First-principles data

| compound | space group | system | theory | remark | Eb (positive if bound) [eV] |
|---|---|---|---|---|---|
| Cu | Fm-3m | C-N pair (interstitial C and interstitial N), 108-site supercell, 3.75 Å apart, sharing 1 host neighbour, C beside 6 Cu, N beside 6 Cu | RPBE on rescaled r2SCAN geometries | not checked against measurements | 0.130 |